DFT results

Task: estimate the transition-state theory on PBE0-D3(BJ) result for the gas-phase reaction PH2(OtBu) → PH + tBuOH (remark: not checked against measurements; the products need a change of spin).
Answer: log10 of the high-pressure rate constant in s⁻¹ (200 °C) -14.4, log10 of the high-pressure rate constant in s⁻¹ (300 °C) -9.4 and log10 of the high-pressure rate constant in s⁻¹ (400 °C) -6.0